Calculated properties

WSeTe, 2D sheet, +0.5% uniaxial strain along a shortest lattice vector
functional: r²SCAN
total energy per atom referenced to zero strain: 0.279 meV per atom
in-plane uniaxial stress (+ tensile, − compressive): 0.521 N/m

Bi4O4TeSe (No. 65)
functional: r²SCAN
a-axis length: 5.582 Å
length of lattice vector b: 12.57 Å
cell parameter along the c axis: 5.582 Å
calculated density: 9.386 g/cc
average nearest-neighbor distance: 2.540 Å

SrZnSe2 (P3m1), at 0.5 GPa
functional: PBE
electron effective mass: 0.13 m_e

TaMnP (No. 129)
functional: PET-OMat-S (machine-learned potential)
remark: without LO-TO splitting
maximum zone-center phonon frequency (no LO-TO splitting): 393 1/cm

Ag3Mg5 (Amm2)
functional: PET-OMat-S (machine-learned potential)
shear modulus (VRH average): 19.67 GPa
Young's modulus (Voigt–Reuss–Hill average): 52.24 GPa
ν (Hill average): 0.328
polycrystalline P-wave velocity: 4.042 km s⁻¹
transverse elastic wave velocity in the polycrystal: 2.045 km s⁻¹
θ_D^el: 252.9 K

YSc2N3 (No. 164)
functional: PW91
cell volume per atom: 12.6 Å³/atom

Hf2Zr2Se3S5, 2D sheet, +3% biaxial strain in its plane
functional: HSE06
ionization energy: 6.79 eV

PbHgSSe (No. 123)
functional: PBEsol
density of electronic states g(E) within roughly 0.2 eV on either side of the Fermi level: 0.263 states/eV per atom
⟨v_F⟩: 6.447 10⁵ m/s